Formula & Space group & System & Method & Remark & Result & experimental value \\
\hline
tetragonal Sr2SnTiO6 (strontium tin titanium oxide) & P4/mmm, No. 123 & - & SCAN & doubtful & harmonic mean of the directional hole effective masses 1.142 mₑ & - \\
orthorhombic Nb3V3SnGe (niobium vanadium tin germanide) & Pmm2, No. 25 & - & PET-OMat-S (machine-learned potential) & - & volume per atom 16.5 Å³/atom & - \\
Pb3SSeTe & Cm & - & PET-OMAD-S (machine-learned potential) & - & compression modulus 39 GPa & - \\
WMoO6 & Amm2 & +2.25% shear strain between [010] and [001] & hybrid DFT (HSE06) & - & calculated energy gap 2.51 eV & - \\
rhombohedral In2Ga3SbAs4 & R3m, No. 160 & - & PET-MAD-S 1.6 (machine-learned potential) & - & compression modulus 55 GPa & - \\
CsCl-type CoFe & - & +2.4% uniaxial strain along [001], other dimensions held & DFT (LDA) & - & density of states within about 0.2 eV of the Fermi energy 0.930 states/eV per atom; avg. Fermi velocity vF 3.096 10⁵ m/s; electron spin polarization in an energy window around EF -65.17 %; maximum local spin moment 2.572 μ_B; E_strained − E_unstrained 5.212 meV atom⁻¹; uniaxial stress σ (positive in tension) 6.613 GPa & unstrained CoFe (Pm-3m): ordered moment = 2.9 μB (for Fe) \\
orthorhombic CaZrSi2 (calcium zirconium silicide) & Amm2, No. 38 & on the lattice of SrZrSi2 & DFT (r2SCAN) & - & calculated energy gap 0.00 eV & - \\
1T-tin diselenide & P-3m1, No. 164 & - & DFT (LDA) & - & GH 20.09 GPa; aggregate Young's modulus Y (VRH) 51.28 GPa; elastic constant C11 110.4 GPa; elastic constant C12 33.17 GPa; elastic constant C13 22.08 GPa & - \\
HfZr2TiO8 & I-42m & +1% uniaxial strain along [110] & DFT (r2SCAN) & - & volume per atom 11.0 Å³/atom & - \\
tetragonal Hg3Sn2Se2Te3 & I4mm, No. 107 & at 2 GPa & DFT (PBE) & - & volume per atom 27.6 Å³/atom & - \\
HfZrN2 & P4/mmm & +0.8% biaxial strain in the (001) plane & MACE-MPA-0 (machine-learned potential) & - & E_strained − E_unstrained 2.529 meV atom⁻¹; average in-plane stress (tensile positive) 4.158 GPa & - \\
trigonal BaK2S2 (barium potassium sulfide) & P-3m1, No. 164 & - & DFT (PBE) & - & E_form -1.43 eV atom⁻¹ & - \\
trigonal Hg2SSe & P3m1, No. 156 & - & PET-MAD-S 1.6 (machine-learned potential) & - & GH 14.01 GPa; aggregate Young's modulus Y (VRH) 38.42 GPa; elastic constant C11 68.54 GPa; elastic constant C12 42.59 GPa; elastic constant C13 35.57 GPa; elastic constant C33 83.31 GPa & - \\
hexagonal Na6GeSe & P-6m2, No. 187 & - & SCAN & doubtful: it includes the strain energy of another functional's geometry & E_form -0.43 eV atom⁻¹ & - \\
R8 Si & R-3 & - & GFN1-xTB (tight binding) & - & GH 43.87 GPa; aggregate Young's modulus Y (VRH) 109.4 GPa; energy difference ΔE relative to the diamond-type (A4) structure 177.8 meV atom⁻¹; ν (Hill average) 0.247; HV (empirical estimate) 6.624 GPa; aggregate compressional wave velocity VP 7.466 km/s & Si (Fd-3m): shear modulus = 65 GPa, Young's modulus = 170 GPa, Poisson's ratio = 0.27 (298 K); Si (cubic, Fd-3m): Knoop hardness = 1150 kgf/mm² (298 K), longitudinal speed of sound = 9 km/s \\
AgCu5Sn2 & Pm & +1% biaxial strain in the (100) plane & optB88-vdW & - & density of states within about 0.4 eV of the Fermi energy 0.255 states/eV per atom & - \\
BaSrRuO4 & I4mm & +2% biaxial strain in the (001) plane & DFT (PBEsol) & - & volume per atom 14.5 Å³/atom & - \\
orthorhombic Zr3N2O3 & Cmc21, No. 36 & - & DFT (PBEsol) & - & volume per atom 14.2 Å³/atom & - \\
AlB2-type lutetium disilicide & - & +0.5% biaxial strain in the (0001) plane & DFT (PBE) & - & lowest optical phonon frequency at Γ (imaginary shown as negative) 142.9 1/cm & - \\
trigonal GaInNAs & P3m1, No. 156 & - & DFT (PBEsol) & - & volume per atom 18.9 Å³/atom & - \\
pyrite-type RuS2 & Pa-3 & - & DFT (r2SCAN) & - & ν (Hill average) 0.209; aggregate compressional wave velocity VP 7.650 km/s; transverse acoustic velocity vT in polycrystalline form 4.638 km/s; Debye temperature derived from elastic moduli 620.3 K & - \\
monoclinic Ti3MoN2 (titanium molybdenum nitride) & Pc, No. 7 & - & PET-OMat-S (machine-learned potential) & - & compression modulus 185 GPa & - \\
cubic Ag-Pd-Al compound Ag2PdAl & F-43m, No. 216 & - & vdW-DF & - & volume per atom 17.3 Å³/atom & - \\
InGaS2 (indium gallium sulfide) & - & freestanding sheet, on the lattice of InGaSe2 & HSE06@PBE & doubtful & ionization potential (IP) 6.55 eV & - \\